Computed values

Formula  System  Functional  Ta-O Wiberg bond order (bond to the leaving group)  IAO partial charge of the central Ta [e]  IAO charge on the leaving O [e]
hydrolytic transition state of the Ta-O bond of cluster TaO(OH)$_2$-OTaO(OH)$_2$ (Ta$_2$O$_5$ model) in water  2 further explicit waters, in pure water, hydrolysis; at this point: Ta-O breaks  ωB97M-V/SMD//B3LYP-D4  0.06  2.01  -0.81